Simulation summary

Within DFT-r2SCAN, FeH$_{6}$NaSr [F$\bar{4}$3m, No. 216] is found to have an average net Bader charge per Na atom of 0.86 e, an average net Bader charge per Sr atom of 1.53 e, an average net Bader charge per Fe atom of 0.62 e and an average net Bader charge per H atom of -0.50 e. anatase-type tin(IV) oxide [I4$_{1}$/amd, No. 141] was studied in DFT-r2SCAN, where its average net Bader charge per Sn atom equals 2.62 e and its average net Bader charge per O atom equals -1.31 e. InPt$_{2}$Sr$_{2}$ [C2/c, No. 15] was studied in DFT-r2SCAN, where its average net Bader charge per Sr atom equals 1.35 e, its average net Bader charge per Pt atom equals -1.33 e and its average net Bader charge per In atom equals -0.05 e. Within r2SCAN+rVV10, Ba2CaTe3 [P-3m1] is found to have an average net Bader charge per Ba atom of 1.40 e, an average net Bader charge per Ca atom of 1.50 e and an average net Bader charge per Te atom of -1.43 e. Y2Pt3P [Fmmm] was studied in DFT-r2SCAN, where its average net Bader charge per Y atom equals 1.89 e, its average net Bader charge per Pt atom equals -1.10 e and its average net Bader charge per P atom equals -0.49 e. CoO$_{5}$SbSr [C2/c, No. 15] was studied in r2SCAN+U, where its average net Bader charge per Sr atom equals 1.66 e, its average net Bader charge per Co atom equals 1.66 e, its average net Bader charge per Sb atom equals 3.10 e and its average net Bader charge per O atom equals -1.28 e. LaMg4Pd [Pmma] was studied in DFT-r2SCAN, where its average net Bader charge per La atom equals 1.05 e, its average net Bader charge per Mg atom equals 0.73 e and its average net Bader charge per Pd atom equals -3.99 e. Within DFT-r2SCAN, ScMg2Pt [Cmcm] is found to have an average net Bader charge per Sc atom of 1.47 e, an average net Bader charge per Mg atom of 1.26 e and an average net Bader charge per Pt atom of -3.88 e. Within DFT-r2SCAN, NbMnNiPt [Pmmm] is found to have an average net Bader charge per Nb atom of 1.17 e, an average net Bader charge per Mn atom of 0.45 e, an average net Bader charge per Ni atom of -0.29 e and an average net Bader charge per Pt atom of -1.32 e. Within DFT-r2SCAN, Ca$_{7}$H$_{12}$I$_{2}$ [P$\bar{6}$, No. 174] is found to have an average net Bader charge per Ca atom of 1.50 e, an average net Bader charge per H atom of -0.74 e and an average net Bader charge per I atom of -0.78 e. Within DFT-r2SCAN, Zr6Au5In [Immm] is found to have an average net Bader charge per Zr atom of 1.35 e, an average net Bader charge per Au atom of -1.51 e and an average net Bader charge per In atom of -0.55 e. Within DFT-r2SCAN, FeCo6Ga5 [Cmmm] is found to have an average net Bader charge per Fe atom of 0.40 e, an average net Bader charge per Co atom of -0.31 e and an average net Bader charge per Ga atom of 0.29 e.